{"formula": "rhombohedral CaZr(SO4)3", "sg": "R3c, No. 161", "case": "Ca self-interstitial (Ca_{i}), in the growth environment that most promotes this defect", "xc": "r2SCAN with HSE06 band edges", "remark": "further charges may be stable", "formation energy with Fermi level at valence band top (charge +2) [eV]": -3.50, "formation energy with Fermi level at valence band top (charge +1) [eV]": 0.88, "formation energy with Fermi level at valence band top (charge 0) [eV]": 6.72}